Q: What does harmonic transition-state theory on RPBE//rev-vdW-DF2 give for the reaction Ir(hfac)(CO)2* + O* → Ir(CF3C(O)CC(CF3)O)(CO)2* + OH* on Ir(211) precovered with 5.5 O per nm² (1.82 nm² cell, hfac: hexafluoroacetylacetonate) (remark: the layer rearranges into a higher form than its reference, and a lower one may exist; the search may have missed a lower arrangement of the layer; may be too fast, as any rise to the separated fragments isn't counted)?
A: The base-10 logarithm of the per-site forward rate constant in s⁻¹ at 200 °C and unit coverages is 6.6, the base-10 logarithm of the per-site forward rate constant in s⁻¹ at 300 °C and unit coverages is 7.7 and the base-10 logarithm of the per-site forward rate constant in s⁻¹ at 400 °C and unit coverages is 8.6.

Task: estimate the harmonic transition-state theory on rev-vdW-DF2 result for the dissociation of adsorbed CH3CH2I into CH2CH2I* and H* on Ru(0001) bearing 1.3 1,5-cyclooctadiene per nm² (1.59 nm² cell, cod: 1,5-cyclooctadiene) (remark: this method missed its lab check on clean surfaces' barriers; the saddle is mainly another motion than the bond's breaking; may be too fast, as any rise to the separated fragments isn't counted; a reactant or product has no intact minimum; further bonds break past the saddle).
Answer: base-10 logarithm of the forward reaction rate constant in s⁻¹ at 200 °C 12.5, base-10 logarithm of the forward reaction rate constant in s⁻¹ at 300 °C 12.6 and base-10 logarithm of the forward reaction rate constant in s⁻¹ at 400 °C 12.7

Q: What does harmonic transition-state theory on r²SCAN+rVV10//rev-vdW-DF2 give for the reaction MoHCp2* → MoCp2* + H* on Si-terminated Mo5Si3(110) (remark: the same calculation in rev-vdW-DF2 missed its lab check on barriers)?
A: The base-10 logarithm of the forward reaction rate constant in s⁻¹ at 200 °C is 7.0, the base-10 logarithm of the forward reaction rate constant in s⁻¹ at 300 °C is 8.1, the base-10 logarithm of the forward reaction rate constant in s⁻¹ at 400 °C is 8.9 and the log10 of the reverse rate constant in s⁻¹ at 300 °C, per site at unit coverages is 2.9.

Q: What does harmonic transition-state theory on optB88-vdW//rev-vdW-DF2 give for the reaction Si3H8* → SiH3SiH2* + SiH3* on Si-terminated C54-TiSi2(111) precovered with 3.9 (Cp) per nm² (1.82 nm² cell) (remark: the same calculation in rev-vdW-DF2 missed its lab check on clean surfaces' barriers; it may split as it lands; the layer has a lower arrangement that the search missed; the saddle has no imaginary mode on a rigid slab; the layer rearranges into a higher form than its reference, and a lower one may exist; DFT didn't follow the whole path)?
A: The base-10 logarithm of the forward reaction rate constant in s⁻¹ at 200 °C is -15.7, the base-10 logarithm of the forward reaction rate constant in s⁻¹ at 300 °C is -11.3 and the base-10 logarithm of the forward reaction rate constant in s⁻¹ at 400 °C is -8.2.

Q: What does harmonic transition-state theory on optB88-vdW//rev-vdW-DF2 give for CH3CH2I(ads) → CH2CH2I(ads) + H(ads) on Rh(111) at a F precoverage of 9.9 nm⁻² (1.01 nm² cell) (remark: the same calculation in rev-vdW-DF2 missed its lab check on clean surfaces' barriers; the barrier may be too high, as the path starts above the reactants' lowest state)?
A: The base-10 logarithm of the forward reaction rate constant in s⁻¹ at 200 °C is 2.0, the base-10 logarithm of the forward reaction rate constant in s⁻¹ at 300 °C is 3.6, the base-10 logarithm of the forward reaction rate constant in s⁻¹ at 400 °C is 4.9 and the log10 of the reverse rate constant in s⁻¹ at 300 °C, per site at unit coverages is 9.0.

Q: What does harmonic transition-state theory on r²SCAN+rVV10//rev-vdW-DF2 give for the reaction CHCCHC* → CCHCC* + H* on Al/Cu-terminated θ-CuAl2(101) (remark: the same calculation in rev-vdW-DF2 missed its lab check on barriers)?
A: The base-10 logarithm of the forward reaction rate constant in s⁻¹ at 200 °C is -2.6, the base-10 logarithm of the forward reaction rate constant in s⁻¹ at 300 °C is 0.2, the base-10 logarithm of the forward reaction rate constant in s⁻¹ at 400 °C is 2.1 and the log10 of the reverse rate constant in s⁻¹ at 300 °C, per site at unit coverages is 3.1.

Task: estimate the harmonic transition-state theory on rev-vdW-DF2 result for the reaction Mo(CH2CHCH2)Cp(CO)2* → Mo(CH2CHCH2)Cp(CO)* + CO* on Mo(110) precovered with 11.4 H per nm² (1.75 nm² cell) (remark: this method missed its lab check on clean surfaces' barriers; an adsorbed state may be short-lived; the barrier may be far too high, as the top wasn't joined to the reactant; no saddle, as the path falls straight to the products; may be too fast, as any rise to the separated fragments isn't counted).
Answer: base-10 logarithm of the forward reaction rate constant in s⁻¹ at 200 °C 7.4, base-10 logarithm of the forward reaction rate constant in s⁻¹ at 300 °C 8.5 and base-10 logarithm of the forward reaction rate constant in s⁻¹ at 400 °C 9.3

Task: estimate the harmonic transition-state theory on RPBE//rev-vdW-DF2 result for the surface reaction Ta(CH3O)4(NH3)* → Ta(CH3O)4* + NH3* on the N termination of ε-phase TaN(10-11).
Answer: base-10 logarithm of the forward reaction rate constant in s⁻¹ at 200 °C 9.3, base-10 logarithm of the forward reaction rate constant in s⁻¹ at 300 °C 10.2, base-10 logarithm of the forward reaction rate constant in s⁻¹ at 400 °C 10.8 and log10 of the reverse rate constant in s⁻¹ at 300 °C, per site at unit coverages -1.0

Q: What does harmonic transition-state theory on rev-vdW-DF2 give for cleavage of hydrogen from surface-bound CHCHNH, with CHCHN and H both staying adsorbed, on Ni2Al3(10-11) terminated by aluminum (remark: this method missed its lab check on barriers)?
A: The base-10 logarithm of the forward reaction rate constant in s⁻¹ at 200 °C is -2.6, the base-10 logarithm of the forward reaction rate constant in s⁻¹ at 300 °C is 0.2, the base-10 logarithm of the forward reaction rate constant in s⁻¹ at 400 °C is 2.1 and the log10 of the reverse rate constant in s⁻¹ at 300 °C, per site at unit coverages is -0.3.

Q: What does harmonic transition-state theory on r²SCAN+rVV10//rev-vdW-DF2 give for the step AlI3* → AlI2* + I* on EtCp-precovered NiAl(110) (Al/Ni termination, 3.0 EtCp nm⁻²) (1.64 nm² cell) (remark: the same calculation in rev-vdW-DF2 missed its lab check on clean surfaces' barriers; an adsorbed state may be short-lived; it may split as it lands; the saddle has no imaginary mode on a rigid slab; may be too fast, as any rise to the separated fragments isn't counted)?
A: The base-10 logarithm of the forward reaction rate constant in s⁻¹ at 200 °C is 0.5, the base-10 logarithm of the forward reaction rate constant in s⁻¹ at 300 °C is 2.6 and the base-10 logarithm of the forward reaction rate constant in s⁻¹ at 400 °C is 4.0.

Task: estimate the harmonic transition-state theory on r²SCAN+rVV10//rev-vdW-DF2 result for the reaction Si3H8* → SiH3SiH2* + SiH3* on Co/Si-terminated CoSi(100) precovered with 3.2 Me-amd per nm² (1.56 nm² cell, Me-amd: N,N'-dimethylacetamidinate) (remark: the same calculation in rev-vdW-DF2 missed its lab check on clean surfaces' barriers; it may split as it lands; the layer has a lower arrangement that the search missed; the barrier may be far too high, as the path may not begin at the reactant's lowest pose; the barrier may be too low, as DFT didn't follow the whole path; the slab's lower magnetic state isn't used).
Answer: base-10 logarithm of the forward reaction rate constant in s⁻¹ at 200 °C -4.2, base-10 logarithm of the forward reaction rate constant in s⁻¹ at 300 °C -1.7 and base-10 logarithm of the forward reaction rate constant in s⁻¹ at 400 °C 0.1

Task: estimate the harmonic transition-state theory on optB88-vdW//rev-vdW-DF2 result for the reaction Ru(dmbd)* → Ru* + dmbd* on Al/Ru-terminated RuAl(110) (dmbd: 2,3-dimethylbutadiene) (remark: the same calculation in rev-vdW-DF2 missed its lab check on barriers; a much lower path may exist; DFT didn't follow the whole path).
Answer: base-10 logarithm of the forward reaction rate constant in s⁻¹ at 200 °C -1.8, base-10 logarithm of the forward reaction rate constant in s⁻¹ at 300 °C 0.3, base-10 logarithm of the forward reaction rate constant in s⁻¹ at 400 °C 1.9 and log10 of the reverse rate constant in s⁻¹ at 300 °C, per site at unit coverages 3.3